BaCaAu2Bi2 (space group P-3m1) | WC | calculated E_gap 0.00 eV
HfNiP (space group P-6m2), (0001)-plane biaxial strain: +2.4% | PBEsol | electronic density of states near the Fermi level (within about 0.2 eV) 0.561 states/eV per atom | mean Fermi speed 4.199 10⁵ m/s | total energy per atom referenced to zero strain 18.81 meV/atom | average in-plane stress (σxx + σyy)/2 (tensile > 0) 8.923 GPa